DFT results

Compound & Space group & System & Method & Remark & Result \\
\hline
Pb2CdSnTe4 & P2/m & As substituting for Te (next to 1 Cd, 3 Pb and 2 Sn), 6.25% As & LDA & - & calculated ε(lowest unoccupied) − ε(highest occupied) 0.000 eV \\
titanium chromium silicide (Ti₃Cr₂Si₃) & P6₃/mcm & neutral Si monovacancy, pure-element reservoirs, 32-atom supercell & LDA & doubtful: it includes the strain energy of another functional's geometry & energy of formation 3.83 eV \\
Y2Pd4GaGe3 & C222 & Bi substituting for Ge (4-fold site), 1 in 9 & r²SCAN+rVV10 & doubtful: it includes the strain energy of another functional's geometry & substitution energy 1.10 eV \\
Pd₃RuSi₃Ge & Pm & - & LDA & doubtful: it includes the strain energy of another functional's geometry & formation energy -0.58 eV/atom \\
TlRbClBr & P4/mmm & neutral Cl antisite on the Br site, pure-element reservoirs, 32-atom supercell & PET-OMAD-S (machine-learned potential) & - & energy of formation -0.28 eV \\
rubidium potassium nitride (RbKN₄) & C2/m & (010)-oriented surface, 8.9 Å thick & LDA & doubtful: it includes the strain energy of another functional's geometry & surface energy 0.38 J/m² \\
TaNb₂Co₉ intermetallic & R3̄m & (0001)-oriented surface, 12.3 Å thick & r²SCAN & - & density of electronic states g(E) within roughly 0.2 eV on either side of the Fermi level 0.487 states/eV per atom; spin polarization ratio near the Fermi energy -28.64 %; maximum site-projected spin moment 1.406 Bohr magnetons \\
barium tantalum oxide (BaTa₂O₆) & P3̄1m & - & r²SCAN & - & formation energy -3.29 eV/atom \\
monoclinic TiBa₂O₄ & - & substitutional Sb impurity at the Ti site, site fraction 1/4 & RS-DDH & - & calculated ε(lowest unoccupied) − ε(highest occupied) 2.466 eV; cell spin magnetic moment 1 Bohr magnetons; maximum site-projected spin moment 0.258 Bohr magnetons \\
Fe2Co3 & - & (0001) film, about 8 Å thick ({111} on the underlying cubic axes) & optB88-vdW & - & calculated energy band gap 0.00 eV \\
AgBiF4 & I41md & Pb substituting for Bi, 1 in 4 & MACE-MPA-0 (machine-learned potential) & - & substitution energy 0.95 eV \\
theta-TaN & - & substitutional Rh impurity at the Ta site, site fraction 1/18 & HISS & - & density of electronic states g(E) within roughly 0.4 eV on either side of the Fermi level 0.040 states/eV per atom \\
ReWSSe₃ & Pmn2₁ & isolated sheet, 2-layer stack & r²SCAN+rVV10+SOC & doubtful: the cells may differ in a second way, such as a distortion that only some of them made, so their differences needn't come from the stated change & work function φ 4.42 eV \\
K2Hg2SO3Cl4 & P21/m & - & HSE06 & - & calculated largest energy gap near the Fermi level 3.623 eV; calculated ε(lowest unoccupied) − ε(highest occupied) 3.623 eV \\
calcium gallium germanide (Ca₅GaGe₂) & I4/mcm & substitutional Si impurity at the Ga site, site fraction 1/4 & PET-MAD-S 1.6 (machine-learned potential) & - & substitution energy -0.38 eV \\
MoNbHf₄C₄N₂ & C2 & - & r²SCAN & - & crystallographic density D_x 11.67 g/cm3; nearest-neighbor distance averaged over all atoms 2.228 Å; lattice parameter a 9.438 Å; b lattice parameter 5.446 Å; lattice parameter c 5.418 Å; interaxial angle β in the conventional cell 90.62 degrees \\
HgCd₅S₂Te₄ & P3m1 & substitutional Bi impurity at the Te site (site 4 of 4), site fraction 1/12 & SevenNet-l3i5 (machine-learned potential) & - & substitution energy 1.23 eV \\
La₃Pd₂NiSn₃ intermetallic & P6̄2m & (101̄0)-oriented surface, 19.7 Å thick & PBEsol & - & work function φ 2.80 eV \\
Ca₄Au₅In intermetallic & P4/mmm & (110)-oriented surface, 7.6 Å thick & HISS & - & density of electronic states g(E) within roughly 0.2 eV on either side of the Fermi level 0.449 states/eV per atom \\
Ti₅TaIn₄ intermetallic & P4/mmm & (101)-oriented surface, 11.7 Å thick & HISS & doubtful: it includes the strain energy of another functional's geometry & surface energy 2.00 J/m² \\
Co3Ni5Ge8 & Pm & Sb substituting for Ge (site 2 of 8), 1 in 16 & HSE12 & - & density of electronic states g(E) within roughly 0.4 eV on either side of the Fermi level 0.196 states/eV per atom \\
AlTi₂N MAX phase & - & substitutional Cr impurity at the Ti site, site fraction 1/16 & r²SCAN & - & lattice parameter a 2.967 Å; lattice parameter c 13.61 Å; average nearest-neighbor distance at the 3-coordinate dopant site 2.073 Å; volumetric strain based on volume per atom -0.799 % \\
Zr₂Ni₃Sn₂ intermetallic & R3m & (112̄0)-oriented surface, 10.9 Å thick & PET-OMat-S (machine-learned potential) & - & surface energy 1.49 J/m² \\
Pb2TeS & Pmmm & - & r²SCAN & - & atomic volume 30.8 Å³ per atom \\
MnFeGa intermetallic & I4mm & (110)-oriented surface, 3.7 Å thick & HSE06 & doubtful: it includes the strain energy of another functional's geometry & surface energy 0.29 J/m² \\
Cd4HgSTe4 & R3m & (11-20) surface, 9.0 Å film & r²SCAN & - & EA 3.99 eV \\
TiNb₃Mo₄ intermetallic & Pmmm & - & vdW-DF2 & - & formation energy -0.11 eV/atom \\
cesium platinum oxide (Cs₄PtO₄) & C2/m & (010)-oriented surface, 13.2 Å thick & LDA & - & density of electronic states g(E) within roughly 0.2 eV on either side of the Fermi level 1.250 states/eV per atom \\
CdPb₂STe₂ & P3̄m1 & neutral Te antisite on the Cd site, 24-atom supercell & TPSS & doubtful & cell spin magnetic moment 0.432 Bohr magnetons; maximum site-projected spin moment 0.082 Bohr magnetons \\
Sb2STe2 & - & neutral S vacancy (3-fold site) in a sheet, 40-atom cell & PBEsol & doubtful & ionization potential 4.82 eV \\
NiLaO₆I & P312 & - & HSE12s & - & calculated energy band gap 4.73 eV \\
titanium molybdenum silicide (TiMoSi) & Pnma & - & TM & - & density of electronic states g(E) within roughly 0.4 eV on either side of the Fermi level 0.509 states/eV per atom \\